Experimentally, bulk MnB (Pnma) has a band gap of 0 eV (a metal, no gap). When the (001) surface of MnB (space group Cmcm) (4.4 Å film) is calculated with HSEsol, the calculated energy band gap is 0.00 eV.

We ran r²SCAN on a slab cut parallel to the (110) plane of LaCu2SnSb (~9 Å thick ({100} of the parent tetragonal lattice), outermost Cu replaced by Zn) and found that its E_vac − EF is 3.82 eV.